Simulation summary

Crystal  Symmetry  Theory  net magnetic moment μ [μ_B/atom]
ScIn₃O₃  R3, #146  r²SCAN  0.0
Ba₃Ti₂ReO₆(BO₃)₂  Ima2, #46  r²SCAN  0.0
cubic LaCuO₃  -  r²SCAN  0.0
Li₃Ga₃Ge₂Si  P-4m2, #115  r²SCAN  0.0